Calculated properties

Q: What does PBE+D3(BJ) give for a 2D form of PtSnZr2S8 in C2/m (2-layer)?
A: The harmonic average of the effective mass of holes over crystal directions is 1.504 m₀.

Task: estimate the DFT (PBE) result for Ba3Zr2SnO9 in Cmmm (remark: doubtful).
Answer: harmonic average of the effective mass of holes over crystal directions 1.175 m₀

Task: estimate the DFT-LDA result for BiScLi2S4 in C2/m.
Answer: harmonic average of the effective mass of holes over crystal directions 0.632 m₀

Task: estimate the r2SCAN+D3(BJ) result for a 2D form of ordered ThSe0.5S2.5 in Pm (2-layer).
Answer: harmonic average of the effective mass of holes over crystal directions 0.803 m₀

Task: estimate the PBE+D3(BJ) result for ZnMg2Si3N6 in Cm (remark: doubtful).
Answer: harmonic average of the effective mass of holes over crystal directions 0.807 m₀

Task: estimate the PBE+D3(BJ) result for As2Se3 in C2/m.
Answer: harmonic average of the effective mass of holes over crystal directions 0.255 m₀

Task: estimate the DFT (PBEsol) result for NaK2N9 in C2/m.
Answer: harmonic average of the effective mass of holes over crystal directions 2.361 m₀, G_VRH 4.83 GPa, modulus of elasticity (Hill average) 13.41 GPa, highest Γ-point phonon frequency of the simulation cell 2218 cm-1, ΔE_mix vs. C2/m NaN3 and C2/m KN3 4.805 meV/atom and isotropic Poisson ratio (VRH) 0.389

Task: estimate the DFT (PBEsol) result for ordered AlAs0.5Sb0.5 in R3m.
Answer: harmonic average of the effective mass of holes over crystal directions 0.207 m₀

Q: What does PW91 give for CdInAlO4 in R3m?
A: The harmonic average of the effective mass of holes over crystal directions is 2.984 m₀.

Q: What does DFT (PBE) give for CuMg2GaS4 in I-42m?
A: The harmonic average of the effective mass of holes over crystal directions is 0.899 m₀.

Q: What does DFT (PBE) give for K2Na2H3Cl in I4/mmm?
A: The harmonic average of the effective mass of holes over crystal directions is 1.162 m₀.

Q: What does PBE+D3(BJ) give for GeP in C2/m?
A: The harmonic average of the effective mass of holes over crystal directions is 0.182 m₀.

Q: What does r2SCAN meta-GGA give for InAlSc3N5 in Cmcm (remark: doubtful)?
A: The harmonic average of the effective mass of holes over crystal directions is 0.505 m₀.

Q: What does GLLB-SC give for PbGe3STe3 in Pm?
A: The harmonic average of the effective mass of holes over crystal directions is 0.789 m₀.

Q: What does r2SCAN meta-GGA give for Sn4TeS3Se4 in P3m1?
A: The harmonic average of the effective mass of holes over crystal directions is 0.648 m₀.

Task: estimate the revPBE+D3(BJ) result for SrSiN2 in Cmce.
Answer: harmonic average of the effective mass of holes over crystal directions 0.894 m₀

Task: estimate the DFT (PBE) result for AlScCl6 in R-3.
Answer: harmonic average of the effective mass of holes over crystal directions 0.876 m₀

Task: estimate the DFT-LDA result for ScLaBe2O5 in Cc.
Answer: harmonic average of the effective mass of holes over crystal directions 1.237 m₀

Task: estimate the RPBE result for Ta2NbVO10 in Pm.
Answer: harmonic average of the effective mass of holes over crystal directions 2.240 m₀ and ΔE_mix vs. Pmn21 TaVO5 and Pmn21 TaNbO5 2.549 meV/atom

Q: What does r2SCAN+D4 give for Na2H6SeSO10 in P1 (remark: doubtful)?
A: The harmonic average of the effective mass of holes over crystal directions is 7.979 m₀.

Q: What does DFT-LDA give for a 2D form of MgGeSi2O6 in R3 (2-layer)?
A: The harmonic average of the effective mass of holes over crystal directions is 6.121 m₀.

Q: What does DFT-LDA give for Ga9In2AlSe12 in P31m?
A: The harmonic average of the effective mass of holes over crystal directions is 0.185 m₀.

Task: estimate the DFT (PBE) result for LaSbO4 in Pbcn.
Answer: harmonic average of the effective mass of holes over crystal directions 1.341 m₀

Q: What does PBE+D3(BJ) give for a 2D form of InTe in P63/mmc (1-layer-thick film)?
A: The harmonic average of the effective mass of holes over crystal directions is 3.280 m₀.

Q: What does rev-vdW-DF2 give for CdSiCl6 in R3 (remark: doubtful)?
A: The harmonic average of the effective mass of holes over crystal directions is 2.801 m₀.

Q: What does r2SCAN+D3(BJ) give for ZrHf2S4Se2 in Cm?
A: The harmonic average of the effective mass of holes over crystal directions is 0.315 m₀ and the ΔE_mix vs. C2/m Hf3S4Se2 and C2/m Zr3S4Se2 is 1.441 meV/atom.

Task: estimate the rSCAN result for In2Ga3AlAs5P in Cm.
Answer: harmonic average of the effective mass of holes over crystal directions 0.169 m₀

Task: estimate the r2SCAN+D3(BJ) result for CdI2-type MgI2 in P-3m1.
Answer: harmonic average of the effective mass of holes over crystal directions 0.750 m₀

Q: What does r2SCAN meta-GGA give for ZnMgHg6S6Se2 in Cm?
A: The harmonic average of the effective mass of holes over crystal directions is 0.155 m₀ and the ΔE_mix vs. Pm Hg3ZnS3Se and Pm Hg3MgS3Se is 0.407 meV/atom.

Q: What does PBE+D3(BJ) give for PbZnTe2 in P63mc?
A: The harmonic average of the effective mass of holes over crystal directions is 0.323 m₀.

Q: What does PBE+D4 give for Cd3F2Br4 in I4/mmm (remark: doubtful)?
A: The harmonic average of the effective mass of holes over crystal directions is 1.556 m₀.

Q: What does r2SCAN meta-GGA give for Na4RbK3Te4 in P-43m (remark: doubtful)?
A: The harmonic average of the effective mass of holes over crystal directions is 8.022 m₀.